DFT results

formula	system	theory	result
a 3-atom Pt cluster on monolayer MoTe2	lowest heaped or upright form	r2SCAN+rVV10	shortest Pt-Pt distance within the cluster 2.50 Å; shortest distance to a surface Te atom 2.50 Å; net Bader charge on the cluster -1.00 e; net Hirshfeld spin moment on the cluster 0.0 μB; adhesion energy against the free cluster frozen in this shape (positive if bound) 5.30 eV
cluster of 4 Pt atoms on the bare TiC(100) surface	energetically preferred flat adsorption geometry	r2SCAN+rVV10	shortest Pt-Pt distance within the cluster 2.66 Å; shortest distance to a surface C atom 1.94 Å; net Bader charge on the cluster -1.31 e; net Hirshfeld spin moment on the cluster 0.0 μB; adhesion energy against the free cluster frozen in this shape (positive if bound) 14.40 eV